Calculated properties

LaFeP (P4/nmm, no. 129)
functional: r2SCAN+rVV10
interband ε2 (0.5 eV): 20
interband ε2 (0.75 eV): 27
interband ε2 (1 eV): 28
interband ε2 (1.25 eV): 32
interband ε2 (1.5 eV): 29
interband ε2 (2 eV): 16

HfRh2Au (P4/mmm)
functional: r²SCAN
interband ε2 (3 eV): 28
interband ε2 (5 eV): 10

PtIn₃ (Pnma, no. 62)
functional: r²SCAN
interband ε2 (0.5 eV): 79
interband ε2 (0.75 eV): 48
interband ε2 (1 eV): 48
interband ε2 (1.25 eV): 55
interband ε2 (1.5 eV): 45
interband ε2 (2 eV): 28

YMgPd₂ (Fm3̄m, no. 225)
functional: r²SCAN
interband ε2 (3 eV): 5.1
interband ε2 (5 eV): 5.1

Ba₂InBi₄ (I4/mmm, no. 139)
functional: r2SCAN+rVV10
interband ε2 (3 eV): 6.3
interband ε2 (5 eV): 4.7

Ba₂Cu₂In (C2/c, no. 15)
functional: r²SCAN
interband ε2 (0.5 eV): 62
interband ε2 (0.75 eV): 43
interband ε2 (1 eV): 41
interband ε2 (1.25 eV): 35
interband ε2 (1.5 eV): 24
interband ε2 (2 eV): 12

barium zirconium selenide (C222₁, no. 20)
functional: r2SCAN+rVV10
interband ε2 (0.5 eV): 2.4
interband ε2 (0.75 eV): 2.7
interband ε2 (1 eV): 11
interband ε2 (1.25 eV): 5.3
interband ε2 (1.5 eV): 2.3
interband ε2 (2 eV): 2.7

Y₂IrPdC (P4/mmm, no. 123)
functional: r²SCAN
interband ε2 (3 eV): 9.2
interband ε2 (5 eV): 7.2

pyrite-type rhodium diselenide
functional: r²SCAN
interband ε2 (3 eV): 17
interband ε2 (5 eV): 7.5

ZrTi₂S (Pnma, no. 62)
functional: r²SCAN
interband ε2 (0.5 eV): 75
interband ε2 (0.75 eV): 55
interband ε2 (1 eV): 35
interband ε2 (1.25 eV): 32
interband ε2 (1.5 eV): 27
interband ε2 (2 eV): 25

Ti₃SnO (Pm3̄m, no. 221)
functional: r²SCAN
interband ε2 (3 eV): 14
interband ε2 (5 eV): 8.1

Ta₃InC₂ (P6₃/mmc, no. 194)
functional: r²SCAN
interband ε2 (3 eV): 15
interband ε2 (5 eV): 12

cubic Laves phase HoAl₂
functional: r²SCAN
interband ε2 (3 eV): 16
interband ε2 (5 eV): 6.6

La₅Mg₃ (P4/mmm, no. 123)
functional: r²SCAN
interband ε2 (3 eV): 9.1
interband ε2 (5 eV): 3.4

CoGa₂Al (Cmcm, no. 63)
functional: r²SCAN
interband ε2 (3 eV): 28
interband ε2 (5 eV): 12

Sc2Rh2Ga3Al (Cm)
functional: r²SCAN
interband ε2 (3 eV): 13
interband ε2 (5 eV): 8.7

Ca₄CuAu₃ (Pmm2, no. 25)
functional: r²SCAN
interband ε2 (3 eV): 6.2
interband ε2 (5 eV): 4.2

Sc₂Pt₂In (P4/mbm, no. 127)
functional: r²SCAN
interband ε2 (3 eV): 12
interband ε2 (5 eV): 8.9

Ag₃S₂ (Fdd2, no. 43)
functional: r²SCAN
interband ε2 (0.5 eV): 7.8
interband ε2 (0.75 eV): 14
interband ε2 (1 eV): 8.1
interband ε2 (1.25 eV): 4.9
interband ε2 (1.5 eV): 4.9
interband ε2 (2 eV): 4.4

TiTa₃Ru₄ (Pmmm, no. 47)
functional: r²SCAN
interband ε2 (0.5 eV): 97
interband ε2 (0.75 eV): 46
interband ε2 (1 eV): 25
interband ε2 (1.25 eV): 19
interband ε2 (1.5 eV): 17
interband ε2 (2 eV): 18

CrAgAl₂ (P4/mmm, no. 123)
functional: r²SCAN
interband ε2 (3 eV): 15
interband ε2 (5 eV): 8.7

Rh5Ge2As (Pbam)
functional: r²SCAN
interband ε2 (0.5 eV): 67
interband ε2 (0.75 eV): 56
interband ε2 (1 eV): 34
interband ε2 (1.25 eV): 31
interband ε2 (1.5 eV): 28
interband ε2 (2 eV): 21

Ca₃Pt₈Sb (R3m, no. 160)
functional: r²SCAN
interband ε2 (0.5 eV): 89
interband ε2 (0.75 eV): 69
interband ε2 (1 eV): 38
interband ε2 (1.25 eV): 24
interband ε2 (1.5 eV): 22
interband ε2 (2 eV): 21

La6GeAs3Cl2 (C2/m)
functional: r2SCAN+rVV10
interband ε2 (3 eV): 8.0
interband ε2 (5 eV): 6.4

Zr₂CuAl (Amm2, no. 38)
functional: r²SCAN
interband ε2 (0.5 eV): 55
interband ε2 (0.75 eV): 41
interband ε2 (1 eV): 33
interband ε2 (1.25 eV): 23
interband ε2 (1.5 eV): 19
interband ε2 (2 eV): 15

Sr2PdCuP2 (P-6m2)
functional: r²SCAN
interband ε2 (3 eV): 8.8
interband ε2 (5 eV): 6.0

ScFe₂C₂ (Fddd, no. 70)
functional: r²SCAN
interband ε2 (3 eV): 12
interband ε2 (5 eV): 11

In7Ga4 (P-6m2)
functional: r²SCAN
interband ε2 (3 eV): 7.4
interband ε2 (5 eV): 1.5

Ti₄TaRh₅ (P4/mmm, no. 123)
functional: r²SCAN
interband ε2 (3 eV): 20
interband ε2 (5 eV): 13

Sc₂VRu₅Si₂ (P4/mbm, no. 127)
functional: r²SCAN
interband ε2 (3 eV): 25
interband ε2 (5 eV): 11

Sc3Pd2Si3 (Cmcm)
functional: r²SCAN
interband ε2 (3 eV): 11
interband ε2 (5 eV): 9.3

δ-Sb₂Te
functional: r2SCAN+rVV10
interband ε2 (3 eV): 12
interband ε2 (5 eV): 3.5